First-principles data

At the PBEsol level, BeHgZnS3 (space group Imm2) shows a volume of 19.2 Å3/atom.
At the r2SCAN level, Sr2Au3Ge (space group R-3m) shows a lowest optical phonon frequency at Γ (imaginary shown as negative) of 36.84 cm⁻¹.
According to PBEsol, Mg3Pd2Ag3 (space group P-62m) (remark: without LO-TO splitting) has a highest Γ-point phonon frequency of 300 cm⁻¹.
At the r2SCAN level, Cd2HgSSe2 (space group Cmc21) shows a direction-averaged hole mass m_h (harmonic mean) of 0.234 mₑ.
According to PBEsol, L12 NbRh3 ((110)-plane biaxial strain: -3%) has a DOS within ~0.2 eV of E_F of 0.536 states/eV per atom, a mean magnitude of the group velocity on the Fermi surface of 5.451 10⁵ m/s, a strain energy per atom of 50.00 meV per atom and a mean in-plane normal stress in the tension-positive convention of -19.48 GPa.
According to HSE06, CuAuIn2Te4 (space group I-4) has a calculated band gap E_g of 0.59 eV.
According to PBEsol, Sr3Sc2Ag2O5Se2 (space group I4/mmm) has a volume of 16.6 Å3/atom.
At the rVV10 level, KZnSb (space group P63/mmc) (remark: doubtful: it includes the strain energy of another functional's geometry) shows a heat of formation of -0.42 eV per atom.